DFT results

[LDA] orthorhombic Ru3ZrN4 (space group Cmmm): average DOS within approximately ±0.2 eV of the Fermi level = 0.982 states/eV per atom
[vdW-DF-C09] tetragonal IrSrBaO4 (space group I4mm): spin polarisation in the vicinity of the Fermi level = -3.05 %, maximum local spin moment = 0.107 μ_B